Simulation summary

Task: estimate the a mean-field microkinetic model on optB88-vdW//rev-vdW-DF2 (worse than guessing on published processes) result for thermal ALD of TiAl on Al-terminated γ-TiAl(110) from Ti(N(CH3)2)4, then Al(CH3)2Cl, then H2 (doses: 10 Pa for 2 s then 100 Pa for 10 s then 100 Pa for 10 s, with 5 s purges) (remark: this model missed its lab check; the model has no sink for the precursor's carbon, so any that stays limits growth; saturation is unsure, as dense layers rebuild the surface; no growth of TiAl, with solid TiC favoured; that may be false, as this functional puts deposition too far uphill; not yet steady).
Answer: net Al loading per cycle at T = 100 °C 0.0057 atoms/nm² and net Ti loading per cycle at T = 100 °C 0.00 atoms/nm²